Simulation summary

scalar-relativistic r2SCAN predicts that an isolated Br⁰–Ir⁰ atom pair (lowest electronic state found, classical scattering by the repulsive part of the potential, Ir striking Br at rest, by laboratory energy) (remark: not checked against measurements) has a nuclear stopping cross section per target atom at a projectile energy of 341 eV of 679 eV Å², a nuclear stopping cross section per target atom at a projectile energy of 1022 eV of 1350 eV Å², a nuclear stopping cross section per target atom at a projectile energy of 3406 eV of 2570 eV Å² and a nuclear stopping cross section per target atom at a projectile energy of 10217 eV of 4260 eV Å².

RPBE//rev-vdW-DF2 gives Me-amd adsorbed on Sc/Si-terminated ScSi(010) (axes c < a < b) (Me-amd: N,N'-dimethylacetamidinate) (remark: the same calculation in rev-vdW-DF2 missed its lab check; the program warned about an electronic state) a formation energy referenced to gas-phase CH4, NH3 and H2 of 3.73 eV.

DFT-PBEsol gives wurtzite AlN with Zn on 8.33% of the cation sites and Hf on 8.33% of the cation sites ((0001) film at -2% biaxial strain, one quasi-random Al40Zn4Hf4N48 cell, single domain) (remark: not checked against measurements) an elastic tensor component C11 of 365 GPa, an elastic tensor component C12 of 163 GPa, an elastic tensor component C13 of 121 GPa, an elastic tensor component C33 of 348 GPa and an elastic tensor component C44 of 87 GPa.

rev-vdW-DF2 gives the surface reaction MoCl5_ads → MoCl4_ads + Cl_ads on Mo(110) with 5.3 × 10¹⁴ cm⁻² of preadsorbed Cl (1.12 nm² cell) (remark: this method missed its lab check on clean surfaces' barriers; the layer rearranges into a higher form than its reference, and a lower one may exist; the barrier may be too low, as DFT didn't follow the whole path; the clean surface's value is doubtful) a change in apparent activation energy relative to the clean surface, both measured from the gas phase of 2.00 eV.

LAK on r2SCAN geometries predicts that an O atom (bonded to 1 Ga and 3 Zn; 3.93 Å from the defect) at interstitial H (charge +1; as a hydroxyl; nearest metals Ga at 2.4 Å, Zn at 2.4 Å, Zn at 2.6 Å, Ga at 3.2 Å and Zn at 3.4 Å) in In-Ga-Zn oxide (amorphous, 1:3:6 metal atomic ratio) (remark: such values missed their lab check; a learned potential made the glass) has a NQCC C_Q for ¹⁷O of -2.35 MHz.

LAK on r2SCAN geometries gives InGaZnO4 (R3m) with W on 11.1% of the Ga sites (1.4×10²¹ cm⁻³) (crystal with Ga and Zn in separate layers, periodic array of neutral dopants, at the undoped r2SCAN lattice, site symmetry m, no spin-orbit coupling) (remark: the same calculation in HSE06 missed its lab check; another form is close in energy, and other methods may prefer it) an increase in the optical gap ΔEg,opt (undoped host, rigid bands, equal electron density) of 1.323 eV, an electron optical mass (pristine host, rigid-band model, same carrier concentration) of 0.466 m0 and an unscreened plasma frequency ħω_p (rigid-band model of the undoped host, same electron density) of 2.01 eV.

r2SCAN+rVV10 gives one Fe atom on free-standing pristine monolayer GaS (at the transition state for passing through) a distance from the sheet's mid-plane of 4.00 angstrom, a QTAIM charge of Fe of 0.37 e, a site-projected moment of Fe (Hirshfeld scheme) of 3.70 Bohr magnetons, a total magnetic moment of 4 Bohr magnetons, a nearest-neighbour Fe–S distance of 2.46 angstrom and an E_def of the sheet of 0.06 eV.

r2SCAN+rVV10 gives substitutional W on the As site in monoclinic As2Se3 (C2/m) (on the 4i site with 6 Se neighbours at a mean 2.68 Å) (remark: this charge state isn't settled) a Bader charge of the W atom in charge state -1 of 1.26 e and a Bader charge of the W atom in charge state -3 of 1.24 e.

DFT-PBEsol gives an ordered alloy with Fe on 1 of 8 Ga sites in GaN (P6_3mc) (wurtzite structure, neutral Ga7FeN8 cell of symmetry P3m1, in tension along [0001], other stresses relaxed) (remark: not checked against measurements; earlier instabilities weren't tested) a theoretical tensile strength, taken at the first true-stress peak of 33.4 GPa, an ε_eng at peak tensile stress of 15 % and a relative change in ideal tensile strength (ITS) compared with the undoped material of -0.4 %.

r2SCAN+rVV10 predicts that the etch step (*Si)2(*SiH)SiH + H(g) → (*Si)2SiH2 + *SiH (H• breaking the Si-Si dimer bond; doped with As; As in place of a subsurface Si, two bonds from the site) on dimer-reconstructed Si(100)-(2×1) surface with each dimer atom capped by one H (1.18 nm² cell) has a bond distance of the new Si–H bond in the final state of 1.50 angstrom.

transition-state theory on HSE06-D3(BJ)//r2SCAN+rVV10 gives the reaction [C5H12O2Si]H* + RuO4 → [C5H12O2Si]ORuO2(OH)* at a full inhibitor layer of trimethoxy(propyl)silane (bound by Si(nPr)(OMe)3 + H* → SiC5H13O2* + CH4O; 2.8 per nm²), less one molecule per cell, on a-SiO2 slab with 4.1 surface OH per nm² (1.45 nm² cell, gas at 10 Pa) (remark: not checked against measurements; its electronic state is in doubt; one patch of a glass that a learned potential made; the slab has a lower form; with estimated vibrations) an Arrhenius activation energy of the reaction from the adsorbed state at 250 °C of 0.83 eV, a common logarithm of the forward reaction rate coefficient (per second, from the adsorbed state) at 250 °C of 3.3, a log10 of the rate constant of the reverse reaction in s⁻¹ at 250 °C of -13.0 and a log10 of the reaction probability per surface collision at 250 °C of -6.5.

r2SCAN+rVV10 predicts that hexafluorobutadiene adsorbed on Ge(100)-(2×1), with one H on each dimer atom (coverage 0.78 per nm², intact) (remark: at best metastable, as a reacted form is lower in r2SCAN+rVV10) has a min. nonbonded d(F···Ge), F in adsorbate, Ge in surface of 3.35 angstrom.

ωB97X-D3(BJ) predicts that gaseous Ni(CO)3(NMe3) (name: tricarbonyl(trimethylamine)nickel) has a zero-point energy of 4.019 eV.

DFT (LDA) gives a 3-layer stack of MoSe2 in AbA BcB CbC stacking (sites lettered from the bottom, anions in capitals) (remark: not checked against measurements; the LDA lacks long-range dispersion) an Eb per interface of 13.32 meV Å⁻².

harmonic transition-state theory on RPBE//rev-vdW-DF2 predicts that the reaction H2* → 2 H* on Al/Ni-terminated NiAl(110) precovered with 12.8 Al per nm² (0.94 nm² cell) has a base-10 logarithm of the forward reaction rate constant in s⁻¹ at 200 °C of -0.4, a base-10 logarithm of the forward reaction rate constant in s⁻¹ at 300 °C of 1.3, a base-10 logarithm of the forward reaction rate constant in s⁻¹ at 400 °C of 2.5, a common logarithm of the rate constant of the back reaction in s⁻¹ per site, at 300 °C and unit coverages of 4.7 and a log10 of the reactive sticking coefficient at 300 °C of -10.7.

ωB97M-V/SMD//B3LYP-D4 predicts that the first transition state in the aqueous cleavage of the In-P bond of In(OH)2(H2O)-PH2 (a cluster model of InP) by acid hydrolysis with H3O⁺ (3 further explicit waters, etchant at 1 mol/L, hydrolysis; at this point: H transfer) has a bond order (Wiberg) of the In–P linkage to the departing fragment of 0.74, a net atomic charge of the indium centre from intrinsic atomic orbitals of 1.48 e and a leaving-phosphorus IAO charge of 0.01 e.

r2SCAN+rVV10 predicts that the etch step *Hf + *OH + HBr(g) → *Hf-Br + H2O(g) (HBr turning OH into H2O) on amorphous HfO2 with 6.7 OH per nm² (1.19 nm² cell) (remark: not checked against measurements; no saddle was found; one patch of a glass that a learned potential made; the barrier from the intact adsorbed state is unknown) has an ETS − EIS of 0.00 eV and an Ea,overall (largest rise from any state to a later one, incl. desorption) of 0.66 eV.

r2SCAN with semicore states predicts that a Ga atom (bonded to 4 O at 1.83 to 1.88 Å) (the higher in coupling of 2 such) in InGaZnO4 (amorphous, quench rate = 3 K/ps) (defect-free, quenched sample 8) (remark: such values missed their lab check; a learned potential made the glass) has a ⁷¹Ga C_Q of 12.5 MHz.

ωB97M-V//ωB97X-D3(BJ) predicts that the gas-phase reaction GeF3I⁻ → GeF3 + I⁻ (remark: not checked against measurements) has a fragmentation energy at 0 K of 1.82 eV.

PBE0-D3(BJ) gives the gas-phase reaction Ir(MeCp)(C2H4)2 + H2 → IrH(C2H4)2 + MeCpH (remark: not checked against measurements) a reaction enthalpy ΔHr at T = 298 K of 186.9 kJ mol⁻¹ and a reaction entropy ΔSr (298 K, 1 bar) of 84 J/(mol K).

DFT (LDA) gives a SrTiO3-based perovskite alloy with 1 La on the Sr sublattice and 1 Al on the Ti sublattice per 4 formula units (lowest arrangement found, (001) film at +2% biaxial strain, space group P1, pseudocubic axes a ≤ b) (remark: not checked against measurements; functionals disagree on how polar it is; for one orientation of the dopants; its symmetry isn't settled; omits the quantum motion that keeps real SrTiO3 non-polar; includes local shifts around the defects) an avg. Ti polar shift ∥ a of 0.030 angstrom, a mean polar off-centring of titanium along the b axis of 0.013 angstrom and a polar displacement parallel to c averaged over titanium sites of 0.007 angstrom.

HSE06 ΔSCF predicts that a Ge atom (bonded to 2 Si at 2.38 Å and 2 Ge at 2.41 to 2.42 Å; 9.0 Å into the Si0.5Ge0.5 from the interface) in a stack of SiO2 on Si0.5Ge0.5(001) strained to Si (remark: atoms' shifts narrowly missed their lab check; one small model of the interface; the alloy is an ordered stand-in) has a Ge 2p binding energy shift relative to the average inside the Si0.5Ge0.5 layer of -0.01 eV.

r2SCAN+rVV10 predicts that the etch step *RuBr + *Br → RuBr2(g) (the Ru is an adatom, and takes Br from the terrace) on Ru(0001) with 4.0 Br/nm² on the terrace (1.01 nm² cell) (remark: the open-shell product is less sure) has a zero-point contribution to ΔE_rxn to the separated products of -0.03 eV.

BEEF-vdW on rescaled rev-vdW-DF2 geometries gives an interstitial O atom beneath the CoSi2(111) surface with Si termination (2.0 O atoms/nm², most stable site up to 2.58 Å deep) (remark: the same calculation in rev-vdW-DF2 missed its lab check on pure metals; the thin clean slab is slightly more stable with its upper planes slid) an absorption energy (O referenced to gas-phase H2O − H2, negative = exothermic) of 1.44 eV and an energy difference ΔE with respect to O at the surface adsorption site of 1.52 eV.